Nb₃Ta₂ZrN₆ (space group Cm), uniaxially strained by +0.75% along [001]; PET-MAD-S 1.6 (machine-learned potential); E(ε) − E(0) 0.795 meV atom⁻¹; stress along the uniaxial loading direction (positive for tension) 3.143 GPa
GeTiO4 (space group Cmmm); GW (G0W0 from PBE); calculated smallest valence-to-conduction band gap at the same k-point 2.629 eV
Pt4AuCuSn2 (space group Amm2); DFT-LDA; E_f -0.2 eV/atom
L12 Al₃Sc; DFT-LDA; DOS within ~0.2 eV of E_F 0.344 states/eV per atom; mean carrier speed at the Fermi energy 6.898 10⁵ m/s
MoNi (space group P4/mmm); DFT (PBE); cell volume per atom 13 Å³/atom
HfGe2SiO8 (space group P3); SevenNet-0 (machine-learned potential); cell volume per atom 20 Å³/atom
AlGa₂PAs₂ (space group I4̄m2), +3% (001) biaxial strain, out-of-plane dimension fixed; GW (G0W0 from PBEsol); calculated smallest valence-to-conduction band gap at the same k-point 1.251 eV
O3-type CoNaO₂; SevenNet-0 (machine-learned potential); cell volume per atom 10 Å³/atom
LiBaF3 (space group Pm-3m), +1.5% shear strain between [110] and [001]; MS2; E(ε) − E(0) -0.267 meV atom⁻¹; shear component of the stress tensor 0.775 GPa
Sb₂Se₂Te, atomically thin sheet; DFT (PBEsol); lattice parameter a 4.077 Å; average nearest-neighbor distance 2.892 Å; distance between the outermost atomic planes 6.929 Å; minimum first-shell distance around Sb 2.792 Å; longest center-to-vertex distance in the Sb coordination polyhedron 2.982 Å
SnVSe₄ (space group P3̄m1), (0001) in-plane biaxial strain of +2.25%; DFT-LDA; DOS within ~0.2 eV of E_F 0.547 states/eV per atom; spin polarization around the Fermi energy 72.29 %; largest single-site spin moment (m_max) 1.248 Bohr magnetons
wurtzite AlN (space group P63mc), -2.4% biaxial strain in the (0001) plane, other dimensions held; AM05; lowest zone-centre optic mode frequency (negative when imaginary) 227.5 cm-1
GaN (space group P6₃/mmc), at the lattice parameters of AlN; DFT (PBE) (remark: doubtful); ε_s 33 [measured: unstrained GaN (wurtzite, P63mc): static permittivity = 9]
HfZr2SiO8 (space group P-4m2), on the lattice of HfZr2TiO8; DFT (PBE) (remark: doubtful); m_h* (harmonic average over directions) 2.132 m0
Hg₃Pb₃Se₂Te₄ (space group P3m1); HSE06 hybrid DFT; calculated energy band gap 0.9 eV
Al₂Ga₂BP₅ (space group R3m); PET-OMat-S+D3(BJ) (machine-learned potential); compression modulus 95 GPa
Sn₂Cu₂AuNi₃ (space group Pm), (001) in-plane biaxial strain of -2.4%; DFT (PBEsol); lattice parameter a 5.234 Å; lattice parameter b 4.211 Å; lattice constant c 5.351 Å; density ρ 11.07 g/cm3; average nearest-neighbor distance 2.535 Å; minimum first-shell distance around Cu 2.498 Å
cubic BSb; DFT (PBE); mean electronic dielectric constant ε_∞ 11.45; static refractive index n(0) averaged over directions 3.383; optical anisotropy Δn (n_e − n_o) 0.000
MgSnO2 (space group Imma); SevenNet-0+D3(BJ) (machine-learned potential); E_f -1.8 eV/atom
CaLiP (space group P6̄2m); PET-OMAD-S+D3(BJ) (machine-learned potential); modulus of rigidity (Hill average) 47.17 GPa; modulus of elasticity (Hill average) 110.8 GPa; elastic tensor component C11 103.2 GPa; elastic tensor component C12 19.80 GPa; elastic tensor component C13 35.43 GPa; elastic tensor component C33 129.2 GPa
SnGeSi₄N₈ (space group Pm), uniaxially strained by +1.5% along [001]; GFN1-xTB (tight binding); E(ε) − E(0) 1.476 meV atom⁻¹; stress along the uniaxial loading direction (positive for tension) 2.692 GPa
NaHZnP₂O₇ (space group P1̄), +3% [100] uniaxial strain, lateral dimensions fixed; DFT (PBE); E(ε) − E(0) 2.210 meV atom⁻¹; stress along the uniaxial loading direction (positive for tension) 2.070 GPa
SnMo₂WSe₈ (space group P6̄m2), at the lattice parameters of WMo₂VSe₈; DFT-LDA; DOS within ~0.4 eV of E_F 0.187 states/eV per atom
Ge₂CO₆ (space group C2), (001) in-plane biaxial strain of -1.6%; DFT (PBEsol); calculated smallest valence-to-conduction band gap at the same k-point 3.856 eV
TlGaIn₂Sb₄ (space group Pm); DFT (PBEsol); E_f 0.0 eV/atom
AlGaIn₂As₄ (space group P3m1); r2SCAN+D3(BJ); calculated smallest valence-to-conduction band gap at the same k-point 0.184 eV
In₂RhLi (space group Fm3̄m); r2SCAN meta-GGA; compression modulus 103 GPa
Mo2SeTe3 (space group P3m1); r2SCAN meta-GGA (remark: doubtful: it includes the strain energy of another functional's geometry); E_f -0.4 eV/atom
LuY₃O₆ (space group R3), (0001) in-plane biaxial strain of +1.2%; DFT (PBE); m_e* 0.47 m0
CdI2-type NiO₂, (0001) in-plane biaxial strain of +1%; PBE+D3(BJ); lowest zone-centre optic mode frequency (negative when imaginary) 474.3 cm-1
FeF₂ (space group P4₂/mnm); DFT (PBEsol) (remark: doubtful); calculated energy band gap 0.2 eV
InSc₃N₄ (space group C2/m); PBE0; calculated energy band gap 2.7 eV